Relaxed structures from a DFT study of an N vacancy near the interface of Al2SiO5 on GaN(0001)

They can include metastable forms and reference structures, such as a clean host or a free molecule. Learned potentials proposed many of the starting structures, and made any amorphous part.

A periodic cell (Al30Ga75H4N74O76Si15, charge +1), relaxed in r2SCAN:
274
Lattice="11.4785 0 0 -0.4415 11.47 0 0.5053 -0.5656 23.5528" pbc="T T T"
N 3.587 0.914 0.037
N 7.235 8.596 0.032
N 0.998 10.131 0.034
N 0.463 1.661 0.064
N 2.687 3.96 0.082
N 8.064 5.554 0.088
Ga 3.613 7.51 0.114
N 10.288 7.842 0.062
N 9.381 10.867 0.075
Ga 8.459 0.724 0.503
Ga 5.384 1.489 0.503
Ga 10.68 3.005 0.647
Ga 7.566 3.731 0.555
Ga 4.494 4.498 0.594
Ga 1.406 5.281 0.637
Ga 9.87 6 0.614
Ga 6.691 6.83 0.633
Ga 5.846 9.82 0.554
Ga 2.817 10.545 0.593
Ga 2.24 2.183 0.69
Ga 0.583 8.337 0.667
Ga 8.933 9.078 0.718
Ga -0.332 11.376 0.718
N 8.469 0.681 2.483
N 5.396 1.45 2.483
N 7.596 3.743 2.52
N 5.829 9.854 2.527
N 2.3 2.182 2.614
N 10.699 2.989 2.593
N 4.501 4.528 2.561
N 1.458 5.323 2.584
N 9.822 6.042 2.569
N 6.687 6.818 2.587
N 0.613 8.318 2.594
N 8.961 9.09 2.634
N 2.774 10.58 2.557
N -0.338 11.371 2.634
Ga 6.71 0.182 3.174
Ga 3.653 0.912 3.204
Ga 8.914 2.469 3.179
Ga 5.834 3.237 3.173
Ga 2.751 3.989 3.206
Ga 11.151 4.78 3.223
Ga 8.037 5.526 3.19
Ga 4.91 6.321 3.205
Ga 1.982 7.082 3.248
Ga 10.296 7.808 3.238
Ga 7.166 8.592 3.215
Ga 4.077 9.295 3.213
Ga 1.01 10.113 3.248
Ga 9.355 10.893 3.229
Ga 0.53 1.699 3.254
N 6.724 0.179 5.13
N 8.929 2.464 5.131
N 5.836 3.232 5.125
N 8.052 5.527 5.141
N 3.636 0.925 5.156
N 0.542 1.694 5.195
N 2.747 3.985 5.157
N 11.153 4.763 5.161
N 4.948 6.294 5.15
N 1.89 7.064 5.187
N 10.282 7.829 5.178
N 7.167 8.594 5.16
N 4.079 9.343 5.161
N 0.995 10.12 5.188
N 9.371 10.889 5.17
Ga 11.578 -0.09 5.838
Ga 8.489 0.69 5.798
Ga 5.397 1.453 5.784
Ga 2.315 2.204 5.819
Ga 10.693 2.978 5.793
Ga 7.603 3.737 5.773
Ga 4.512 4.504 5.785
Ga 1.44 5.269 5.804
Ga 9.824 6.037 5.784
Ga 6.719 6.802 5.78
Ga 3.652 7.567 5.837
Ga 0.566 8.342 5.837
Ga 8.936 9.099 5.803
Ga 5.843 9.867 5.802
Ga 2.758 10.619 5.835
N 8.502 0.687 7.744
N 5.386 1.462 7.728
N 10.701 2.978 7.739
N 7.605 3.733 7.722
N 4.507 4.512 7.731
N 1.441 5.276 7.747
N 9.836 6.039 7.723
N 6.709 6.797 7.724
N 5.831 9.868 7.749
N 11.572 -0.097 7.799
N 2.31 2.203 7.784
N 3.651 7.564 7.766
N 0.575 8.356 7.786
N 8.937 9.093 7.752
N 2.754 10.614 7.792
Ga 8.057 5.534 8.317
Ga 6.722 0.198 8.352
Ga 3.646 0.923 8.418
Ga 0.526 1.697 8.401
Ga 8.941 2.474 8.38
Ga 5.827 3.247 8.37
Ga 2.756 4.004 8.402
Ga 11.156 4.76 8.366
Ga 4.952 6.278 8.416
Ga 1.893 7.056 8.407
Ga 10.28 7.823 8.374
Ga 7.162 8.58 8.371
Ga 4.076 9.33 8.444
Ga 9.353 10.867 8.433
Ga 0.995 10.138 8.483
N 8.078 5.549 10.241
N 6.714 0.227 10.272
N 8.951 2.491 10.339
N 5.818 3.265 10.314
N 11.171 4.756 10.315
N 1.901 7.054 10.337
N 10.312 7.813 10.31
N 7.149 8.569 10.308
N 3.643 0.916 10.385
N 0.506 1.693 10.363
N 2.745 4.005 10.368
N 4.943 6.259 10.369
N 4.074 9.301 10.393
N 9.313 10.857 10.411
N 0.984 10.171 10.496
Ga 5.407 1.466 10.944
Ga 2.291 2.204 10.892
Ga 7.602 3.795 10.859
Ga 9.834 6.04 10.864
Ga 6.722 6.779 10.898
Ga 5.85 9.884 10.904
Ga 8.442 0.714 10.968
Ga 10.701 3.007 10.984
Ga 1.436 5.299 10.97
Ga 0.586 8.323 10.956
Ga 8.914 9.018 11.016
Ga 11.49 -0.064 11.056
Ga 4.505 4.507 11.052
Ga 3.646 7.524 11.125
Ga 2.82 10.595 11.126
H 9.024 8.657 12.496
O 6.022 10.347 12.612
O 7.574 3.833 12.708
O 9.791 5.677 12.71
O 6.838 6.41 12.684
O 8.351 1.087 12.837
O 5.458 1.818 12.805
O 2.24 2.087 12.754
O 0.972 8.19 12.767
O 11.092 0.374 12.909
O 11.104 3.161 12.889
O 4.163 4.166 12.92
O 1.185 5.461 12.87
O 3.578 7.079 12.905
O 3.312 10.466 12.893
Al 7.115 2.263 13.415
Al 0.618 1.781 13.518
Al 11.14 4.836 13.496
Al 8.189 5.432 13.514
Al 3.87 2.248 13.605
Al 2.152 6.669 13.793
Al 9.511 0.187 13.886
O 8.146 10.098 14.027
Si 6.458 10.085 14.101
Si 0.559 8.836 14.193
Al 6.349 7.054 14.284
Si 4.28 4.776 14.45
Si 2.874 10.815 14.388
O 10.5 8.888 14.491
O 1.337 10.223 14.451
O 8.126 7.038 14.623
O 5.944 8.661 14.64
O 3.467 0.914 14.672
O 8.75 4.483 14.892
O 5.559 5.611 14.857
Al 8.839 8.633 14.853
O 7.121 2.414 15.087
O 4.096 3.262 15.139
O 2.943 5.513 15.101
O 1.166 7.557 15.092
O 6.482 -0.264 15.157
O 0.789 1.741 15.192
O 11.187 5.262 15.273
O 9.731 0.764 15.466
O 3.557 10.292 15.85
Si 9.759 4.772 16.042
Al 0.092 6.774 16.425
O 8.631 9.208 16.438
Al 5.612 -0.368 16.638
Al 1.069 0.864 16.588
Si 6.685 2.456 16.579
Al 3.657 2.393 16.733
O 5.323 1.53 16.847
O 10.095 3.397 16.894
Al 2.749 5.032 16.944
O 0.754 10.612 16.887
Al 9.497 1.374 17.008
O 1.733 3.524 16.985
O 9.692 6.133 16.966
O 6.605 3.908 17.231
O 2.697 1.001 17.316
O 1.46 6.191 17.406
O 11.167 8.164 17.412
Al 2.657 10.662 17.396
O 7.788 1.629 17.536
Al 11.695 3.266 17.745
O 3.993 3.897 17.735
O 3.903 6.662 17.675
O 6.703 6.812 17.767
Si 8.151 9.707 17.839
O 6.534 10.128 17.755
O 11.299 1.412 17.901
Si 0.389 9.449 17.973
O 9.369 -0.273 18.228
Al 8.435 6.761 18.229
O 2.027 9.084 18.189
O 4.218 10.822 18.215
Al 2.407 7.35 18.397
Si 5.305 6.925 18.529
Al 5.54 4.085 18.589
O 8.443 8.462 18.853
O 11.311 4.117 19.224
Al 5.462 10.111 19.214
O 11.242 10.205 19.222
Al 10.746 0.158 19.256
O 8.811 5.335 19.283
O 4.953 8.322 19.341
Al 7.531 1.738 19.383
O 9.146 2.566 19.487
O 6.184 2.821 19.64
O 5.341 5.596 19.557
Si 9.735 4.113 19.687
O 7.115 0.077 19.953
O 2.117 6.968 20.007
O 10.666 0.906 20.91
O 5.35 10.059 21.08
O 1.743 -0.364 21.304
O 1.401 2.557 21.306
O 10.093 3.845 21.32
O 2.329 4.704 21.273
O 9.404 7.277 21.303
O 6.351 7.477 21.33
O 2.927 9.054 21.337
O 8.038 9.845 21.349
O 7.643 1.954 21.356
O 4.601 2.592 21.422
Al 5.674 5.853 21.441
Al 4.609 8.452 21.378
O 0.241 8.648 21.444
Al 9.418 2.151 21.537
Si 6.228 2.919 21.52
Al 0.451 4.21 21.539
O 6.696 4.463 21.498
O 0.358 6.051 21.465
Si 2.319 6.33 21.454
Si 6.767 10.812 21.482
O 4.019 6.678 21.569
Al 7.936 8.124 21.678
Al 0.813 0.985 21.763
Al 3.039 3.187 21.787
Si 1.524 9.6 21.808
Si 10.887 7.323 21.863
H 4.044 0.346 22.568
H 8.533 5.003 22.62
H 9.888 10.23 22.608
N 7.179 -0.349 23.261
N 2.261 6.504 23.349
N 9.46 1.934 23.434
N 6.306 2.689 23.428
N 11.688 4.171 23.501
N 5.486 5.685 23.533
N 4.627 8.745 23.466

A periodic cell (Al30Ga75H4N74O76Si15, charge +2, net moment 1 μB), relaxed in r2SCAN:
274
Lattice="11.4785 0 0 -0.4415 11.47 0 0.5053 -0.5656 23.5528" pbc="T T T"
N 3.583 0.918 0.031
N 4.975 6.251 0.001
N 7.233 8.597 0.022
N 0.995 10.132 0.031
N 0.46 1.662 0.056
N 2.683 3.962 0.07
N 8.06 5.552 0.084
Ga 3.608 7.508 0.066
N 10.283 7.84 0.052
N 9.38 10.867 0.07
Ga 8.459 0.724 0.492
Ga 5.382 1.486 0.493
Ga 7.562 3.728 0.546
Ga 5.848 9.824 0.532
Ga 10.676 3.006 0.627
Ga 4.489 4.492 0.575
Ga 1.396 5.278 0.603
Ga 9.87 5.994 0.591
Ga 6.694 6.832 0.612
Ga 0.577 8.338 0.645
Ga 2.813 10.549 0.571
Ga 2.233 2.186 0.676
Ga 8.931 9.079 0.703
Ga -0.334 11.378 0.71
N 8.479 0.684 2.476
N 5.396 1.437 2.479
N 7.597 3.739 2.516
N 5.854 9.869 2.516
N 2.759 10.605 2.546
N 2.292 2.192 2.604
N 10.696 2.982 2.579
N 4.501 4.494 2.552
N 1.446 5.301 2.564
N 9.834 6.04 2.556
N 6.72 6.817 2.576
N 0.589 8.333 2.581
N 8.952 9.096 2.623
N -0.338 11.371 2.628
Ga 6.735 0.202 3.176
Ga 3.643 0.944 3.204
Ga 8.917 2.466 3.176
Ga 5.848 3.206 3.173
Ga 2.746 3.985 3.211
Ga 11.131 4.756 3.219
Ga 8.068 5.512 3.186
Ga 5.06 6.176 3.243
Ga 10.262 7.813 3.235
Ga 7.171 8.595 3.219
Ga 9.358 10.896 3.228
Ga 0.526 1.697 3.25
Ga 1.772 7.023 3.299
Ga 4.131 9.501 3.257
Ga 1.003 10.122 3.252
N 6.726 0.179 5.129
N 8.929 2.464 5.127
N 5.837 3.23 5.122
N 8.054 5.526 5.135
N 4.953 6.288 5.144
N 3.635 0.927 5.154
N 0.542 1.694 5.191
N 2.746 3.985 5.156
N 11.152 4.761 5.155
N 1.879 7.061 5.193
N 10.28 7.828 5.172
N 7.167 8.593 5.159
N 4.081 9.351 5.159
N 0.994 10.121 5.188
N 9.371 10.889 5.167
Ga 11.574 -0.086 5.844
Ga 8.493 0.692 5.804
Ga 5.398 1.451 5.792
Ga 2.31 2.202 5.827
Ga 10.691 2.974 5.798
Ga 7.605 3.734 5.778
Ga 4.508 4.488 5.8
Ga 1.434 5.25 5.824
Ga 9.826 6.036 5.791
Ga 6.735 6.805 5.794
Ga 3.652 7.567 5.82
Ga 8.938 9.102 5.81
Ga 5.859 9.871 5.819
Ga 0.551 8.355 5.855
Ga 2.746 10.631 5.851
N 8.503 0.686 7.744
N 5.387 1.462 7.728
N 10.702 2.978 7.739
N 7.606 3.733 7.722
N 4.506 4.511 7.733
N 9.837 6.038 7.722
N 6.71 6.796 7.725
N 3.651 7.564 7.746
N 11.572 -0.097 7.799
N 2.31 2.203 7.784
N 1.441 5.275 7.752
N 0.574 8.357 7.79
N 8.938 9.092 7.753
N 5.832 9.867 7.753
N 2.753 10.614 7.795
Ga 8.059 5.53 8.325
Ga 6.723 0.2 8.359
Ga 3.647 0.925 8.428
Ga 0.526 1.697 8.41
Ga 8.941 2.473 8.388
Ga 5.83 3.247 8.379
Ga 2.756 4.002 8.414
Ga 11.153 4.758 8.377
Ga 4.95 6.279 8.42
Ga 1.894 7.057 8.411
Ga 10.278 7.821 8.384
Ga 7.164 8.579 8.381
Ga 4.075 9.328 8.448
Ga 9.354 10.867 8.44
Ga 0.993 10.14 8.495
N 8.078 5.548 10.243
N 6.715 0.226 10.274
N 8.952 2.49 10.341
N 5.819 3.265 10.318
N 11.17 4.755 10.318
N 1.902 7.054 10.335
N 10.312 7.812 10.314
N 7.15 8.567 10.311
N 3.644 0.916 10.386
N 0.506 1.693 10.365
N 2.745 4.005 10.373
N 4.943 6.26 10.367
N 4.074 9.299 10.392
N 9.314 10.855 10.412
N 0.985 10.171 10.497
Ga 2.291 2.203 10.899
Ga 7.603 3.794 10.867
Ga 9.834 6.039 10.874
Ga 6.723 6.777 10.905
Ga 5.85 9.882 10.908
Ga 8.444 0.712 10.974
Ga 5.409 1.465 10.95
Ga 10.702 3.006 10.993
Ga 1.435 5.3 10.978
Ga 0.587 8.322 10.961
Ga 8.915 9.018 11.023
Ga 11.49 -0.064 11.063
Ga 4.506 4.508 11.059
Ga 3.645 7.522 11.13
Ga 2.82 10.595 11.132
H 9.027 8.657 12.501
O 6.034 10.345 12.611
O 7.578 3.83 12.713
O 9.791 5.673 12.714
O 6.837 6.403 12.687
O 8.357 1.082 12.838
O 5.462 1.815 12.807
O 2.244 2.08 12.757
O 0.976 8.195 12.765
O 11.097 0.372 12.911
O 11.108 3.16 12.891
O 4.165 4.164 12.921
O 1.182 5.462 12.872
O 3.579 7.073 12.905
O 3.318 10.475 12.895
Al 7.121 2.257 13.417
Al 0.622 1.78 13.525
Al 11.139 4.834 13.505
Al 8.19 5.428 13.524
Al 3.874 2.244 13.607
Al 2.155 6.664 13.799
Al 9.516 0.183 13.892
O 8.153 10.093 14.037
Si 6.465 10.082 14.103
Si 0.564 8.837 14.194
Al 6.35 7.052 14.288
Si 2.878 10.817 14.393
Si 4.283 4.773 14.452
O 10.506 8.88 14.495
O 1.342 10.224 14.455
O 8.127 7.033 14.624
O 5.945 8.66 14.641
O 3.475 0.916 14.682
O 8.761 4.479 14.9
O 5.56 5.611 14.862
Al 8.844 8.626 14.859
O 7.138 2.41 15.087
O 4.107 3.257 15.138
O 2.94 5.501 15.102
O 1.175 7.558 15.091
O 6.488 -0.264 15.153
O 0.796 1.748 15.196
O 11.189 5.268 15.278
O 9.739 0.768 15.467
O 3.563 10.292 15.852
Si 9.764 4.779 16.053
Al 0.093 6.784 16.421
O 8.634 9.184 16.45
Al 5.619 -0.378 16.633
Al 1.082 0.894 16.604
Si 6.703 2.456 16.578
Al 3.695 2.374 16.721
O 5.346 1.524 16.849
O 10.092 3.42 16.933
Al 2.728 5.015 16.939
O 0.759 10.637 16.896
Al 9.506 1.362 17.014
O 1.698 3.533 17.012
O 9.694 6.146 16.97
O 6.611 3.907 17.23
O 2.713 1.014 17.323
O 1.457 6.195 17.405
O 11.173 8.178 17.404
Al 2.661 10.671 17.395
O 7.801 1.633 17.541
O 3.99 3.891 17.722
O 3.905 6.672 17.666
Al 11.68 3.277 17.792
O 6.704 6.823 17.757
Si 8.152 9.703 17.842
O 6.537 10.127 17.75
O 11.295 1.42 17.919
Si 0.394 9.461 17.969
O 9.372 -0.277 18.226
Al 8.434 6.773 18.221
O 2.031 9.092 18.185
O 4.222 10.826 18.214
Al 2.407 7.358 18.381
Si 5.304 6.932 18.514
Al 5.535 4.085 18.576
O 8.434 8.466 18.871
Al 5.465 10.118 19.209
O 11.247 10.203 19.228
Al 10.746 0.152 19.258
O 11.31 4.113 19.295
O 8.8 5.344 19.282
O 4.955 8.324 19.345
Al 7.524 1.737 19.377
O 9.134 2.571 19.508
O 5.342 5.599 19.544
O 6.18 2.826 19.641
Si 9.708 4.122 19.709
O 7.114 0.075 19.944
O 2.124 6.98 19.996
O 10.659 0.905 20.912
O 5.352 10.06 21.08
O 1.747 -0.362 21.303
O 1.397 2.552 21.29
O 10.054 3.858 21.343
O 2.325 4.702 21.251
O 9.402 7.273 21.297
O 6.348 7.476 21.328
Al 4.609 8.45 21.343
O 2.93 9.053 21.344
O 7.626 1.939 21.36
O 4.593 2.578 21.422
Al 5.672 5.852 21.407
Si 2.303 6.327 21.435
O 0.24 8.65 21.442
O 8.04 9.853 21.351
Al 9.405 2.15 21.529
Si 6.218 2.911 21.508
Al 0.435 4.204 21.475
O 6.68 4.458 21.507
O 0.363 6.056 21.451
Si 6.766 10.819 21.475
O 4.017 6.673 21.565
Al 7.936 8.128 21.656
Al 0.808 0.983 21.753
Al 3.031 3.183 21.769
Si 1.524 9.602 21.8
Si 10.885 7.324 21.85
H 4.043 0.356 22.562
H 8.534 4.993 22.616
H 9.887 10.232 22.602
N 7.177 -0.351 23.261
N 2.254 6.502 23.339
N 9.452 1.931 23.429
N 6.301 2.685 23.428
N 11.682 4.168 23.474
N 4.624 8.744 23.477

A periodic cell (Al30Ga75H4N74O76Si15, charge +3), relaxed in r2SCAN:
274
Lattice="11.4785 0 0 -0.4415 11.47 0 0.5053 -0.5656 23.5528" pbc="T T T"
N 7.243 8.57 0.009
N 1.066 10.146 0.018
N 3.629 0.946 0.053
N 0.503 1.677 0.065
N 2.732 3.982 0.106
N 8.052 5.568 0.082
Ga 3.676 7.58 0.093
N 10.345 7.839 0.051
N 9.434 10.865 0.05
Ga 8.522 0.73 0.471
Ga 5.433 1.49 0.506
Ga 7.596 3.732 0.543
Ga 5.95 9.834 0.495
Ga 10.704 3.004 0.633
Ga 1.456 5.302 0.63
Ga 9.885 6.005 0.606
Ga 0.626 8.358 0.643
Ga 8.929 9.066 0.638
Ga 2.872 10.588 0.569
Ga 2.272 2.2 0.7
Ga 4.489 4.507 0.725
Ga 6.751 6.893 0.716
Ga -0.289 11.38 0.698
N 4.824 6.434 0.98
N 8.542 0.668 2.463
N 5.457 1.377 2.491
N 7.656 3.709 2.526
N 5.92 9.846 2.511
N 2.803 10.591 2.544
N 2.319 2.17 2.624
N 10.736 2.951 2.583
N 1.502 5.265 2.587
N 9.915 6.014 2.566
N 0.628 8.33 2.58
N 9.003 9.096 2.592
N -0.285 11.35 2.621
N 4.556 4.327 2.67
N 6.921 6.781 2.668
Ga 5.173 6.103 3.033
Ga 6.817 0.18 3.177
Ga 3.687 0.955 3.213
Ga 8.962 2.438 3.187
Ga 5.926 3.13 3.218
Ga 11.166 4.704 3.232
Ga 8.165 5.461 3.233
Ga 10.263 7.809 3.229
Ga 7.244 8.576 3.233
Ga 9.41 10.873 3.217
Ga 0.561 1.668 3.26
Ga 2.791 3.941 3.27
Ga 4.244 9.685 3.32
Ga 1.046 10.112 3.266
Ga 1.581 6.94 3.384
N 4.962 6.284 5.016
N 6.76 0.149 5.134
N 8.965 2.431 5.139
N 3.668 0.901 5.164
N 0.57 1.669 5.2
N 5.885 3.189 5.163
N 2.763 3.956 5.199
N 11.181 4.734 5.171
N 8.096 5.482 5.176
N 1.887 7.038 5.214
N 10.304 7.803 5.172
N 7.201 8.578 5.173
N 4.111 9.338 5.162
N 1.022 10.098 5.197
N 9.4 10.862 5.165
Ga 6.742 6.774 5.748
Ga 11.594 -0.106 5.848
Ga 8.522 0.662 5.814
Ga 5.434 1.418 5.814
Ga 2.336 2.171 5.845
Ga 10.717 2.943 5.816
Ga 7.645 3.698 5.808
Ga 4.549 4.485 5.757
Ga 9.853 6.013 5.814
Ga 3.691 7.529 5.783
Ga 8.964 9.079 5.822
Ga 5.905 9.846 5.841
Ga 1.455 5.212 5.861
Ga 0.558 8.344 5.879
Ga 2.764 10.61 5.869
N 7.625 3.698 7.748
N 4.521 4.488 7.712
N 9.847 6.014 7.745
N 6.711 6.767 7.703
N 3.659 7.533 7.718
N 11.581 -0.123 7.8
N 8.509 0.657 7.756
N 5.406 1.42 7.751
N 2.323 2.167 7.798
N 10.714 2.946 7.76
N 1.449 5.248 7.778
N 0.571 8.326 7.805
N 8.947 9.064 7.764
N 5.85 9.839 7.767
N 2.761 10.58 7.807
Ga 8.058 5.505 8.324
Ga 6.74 0.162 8.395
Ga 3.662 0.893 8.431
Ga 0.539 1.663 8.422
Ga 8.951 2.436 8.408
Ga 5.838 3.219 8.369
Ga 2.773 3.969 8.408
Ga 11.157 4.73 8.39
Ga 4.958 6.251 8.408
Ga 1.905 7.036 8.412
Ga 10.274 7.795 8.409
Ga 7.174 8.541 8.39
Ga 4.095 9.29 8.437
Ga 9.361 10.842 8.441
Ga 0.989 10.109 8.492
N 6.723 0.178 10.323
N 5.812 3.229 10.312
N 11.161 4.727 10.328
N 8.062 5.513 10.251
N 1.889 7.036 10.341
N 10.282 7.786 10.346
N 7.152 8.531 10.33
N 3.65 0.877 10.389
N 0.51 1.652 10.386
N 8.947 2.45 10.368
N 2.734 3.96 10.371
N 4.928 6.23 10.363
N 4.085 9.262 10.377
N 9.311 10.837 10.398
N 0.96 10.128 10.489
Ga 5.414 1.435 10.948
Ga 2.296 2.156 10.911
Ga 7.592 3.757 10.869
Ga 9.816 6.004 10.879
Ga 6.708 6.742 10.911
Ga 8.456 0.675 11.009
Ga 10.701 2.972 10.984
Ga 4.496 4.471 11.038
Ga 1.432 5.271 10.963
Ga 0.561 8.288 10.973
Ga 8.906 9.014 11.044
Ga 5.849 9.839 10.954
Ga 11.472 -0.104 11.069
Ga 3.636 7.499 11.126
Ga 2.797 10.547 11.055
H 9.034 8.893 12.563
O 7.556 3.775 12.719
O 9.764 5.638 12.723
O 6.797 6.358 12.699
O 6.024 10.188 12.697
O 5.47 1.77 12.814
O 2.26 1.91 12.78
O 1.162 5.448 12.846
O 0.809 8.134 12.815
O 3.157 10.292 12.831
O 11.03 0.314 12.928
O 8.337 0.984 12.9
O 11.122 3.116 12.879
O 4.115 4.097 12.881
O 3.514 7.085 12.906
Al 7.123 2.208 13.439
Al 0.587 1.711 13.496
Al 11.136 4.795 13.473
Al 8.158 5.387 13.52
Al 3.875 2.151 13.606
Al 2.067 6.7 13.778
Al 9.478 0.086 13.976
Si 0.393 8.806 14.231
Si 6.359 9.981 14.227
Al 6.265 6.961 14.307
O 8.051 10.031 14.332
Si 2.683 10.672 14.286
Si 4.16 4.718 14.4
O 1.089 10.277 14.352
O 3.724 0.694 14.662
O 8.04 6.95 14.675
O 10.366 8.804 14.675
O 5.454 5.513 14.845
O 5.867 8.55 14.763
O 8.723 4.408 14.872
O 2.847 5.503 15.046
O 7.129 2.27 15.127
O 3.902 3.207 15.094
O 1.093 7.58 15.136
Al 8.711 8.521 15.079
O 6.317 -0.35 15.232
O 0.852 1.684 15.156
O 11.205 5.181 15.247
O 9.821 0.654 15.561
O 3.237 10.079 15.738
Si 9.77 4.69 15.985
Al 4.943 0.012 16.153
Al 0.888 0.719 16.523
Al 11.514 6.747 16.464
Si 6.631 2.443 16.597
O 5.15 1.701 16.811
Al 3.383 2.503 16.764
O 10.081 3.307 16.822
O 8.576 8.739 16.808
O 1.74 3.497 16.933
Al 2.704 5.095 16.868
O 9.712 6.078 16.881
O 0.593 10.481 16.91
Al 9.421 1.343 17.059
O 2.59 0.906 17.16
O 6.587 3.93 17.173
Al 2.479 10.537 17.33
O 1.429 6.19 17.424
O 3.858 6.701 17.462
O 7.714 1.658 17.625
O 6.719 6.928 17.613
O 11.09 8.049 17.595
Al 11.681 3.219 17.676
O 3.914 3.986 17.696
O 11.292 1.387 17.91
O 4.135 10.822 17.911
Al 8.475 6.841 18.049
Si 0.291 9.373 18.086
Si 8.197 9.635 18.093
O 9.454 -0.354 18.227
O 6.699 10.121 18.16
Si 5.27 7.006 18.255
O 1.946 9.052 18.253
Al 2.422 7.339 18.386
Al 5.473 4.119 18.473
O 11.334 4.236 19.038
Al 5.232 10.008 18.977
O 8.813 5.423 19.221
O 4.796 8.296 19.164
O 8.457 8.354 19.172
Al 10.758 0.184 19.304
O 5.33 5.693 19.312
O 11.198 10.181 19.324
O 9.226 2.684 19.424
Al 7.553 2.074 19.464
Si 9.814 4.239 19.622
O 6.103 3.035 19.682
O 2.301 6.962 20.017
O 7.671 0.612 20.442
O 5.518 10.203 20.813
O 10.709 1.006 20.904
Al 5.621 6.086 20.989
Al 8.118 8.173 21.006
O 6.431 7.606 21.137
O 10.239 3.935 21.242
O 1.734 -0.33 21.296
O 1.471 2.601 21.323
O 2.487 4.719 21.303
O 9.532 7.208 21.286
O 3.033 9.223 21.271
O 8.168 9.876 21.327
O 7.733 2.837 21.401
O 0.374 8.615 21.429
Al 4.696 8.648 21.427
Al 9.422 2.27 21.486
O 4.624 2.372 21.484
O 0.514 6.059 21.468
Si 2.385 6.335 21.477
Si 6.928 10.878 21.453
Al 0.545 4.221 21.591
Si 6.117 3.087 21.661
O 4.128 6.797 21.652
Al 0.836 1.037 21.762
Al 3.135 3.173 21.807
Si 1.594 9.649 21.786
O 5.909 4.689 21.875
Si 10.994 7.311 21.862
H 4.105 0.426 22.584
H 8.554 5.046 22.615
H 9.927 10.239 22.582
N 7.237 -0.337 23.238
N 9.484 1.949 23.395
N 2.332 6.535 23.359
N 4.704 8.832 23.408
N 6.299 2.728 23.51
N 11.728 4.186 23.518
